First-principles data

Compound, Symmetry, System, Theory, Result
Ta2Os5GeB2, P4/mbm, -, PBEsol, shear modulus 168 GPa; elastic modulus 432 GPa
CsZr2(AsO4)3, #198, -, r2SCAN, theoretical density 4.03 g/cm3; formation energy with respect to competing phases 10 meV per atom; cohesive energy (E_coh) 5.32 eV/atom
Ga15Al16Si2As31(11-23) surface, #160, -, r2SCAN, γ_surf 0.9 J/m2
Zn2Ni(BF4)2F6, #148, -, r²SCAN+rVV10, theoretical energy gap 1.9 eV
K8Sc9Zr18O18N18(001) surface, #8, -, the study of adsorption in HSE06+D4 (starting from r²SCAN's structures), E_ads of CO (HSE06+D4) -0.35 eV
barium tungsten nitride (Ba3WN4), #61, C_N center, "r²SCAN, against HSE06's band edges", donor level below the CBM 1.68 eV; dopant acceptor level above the VBM 1.41 eV; depth of the deepest CTL from the closest band edge 1.41 eV
LiH2AsO4 (lithium dihydrogen arsenate), #5, -, r²SCAN+D4, B_0 37 GPa
Ti4Cu2O, Fd-3m, -, r2SCAN, B_0 166 GPa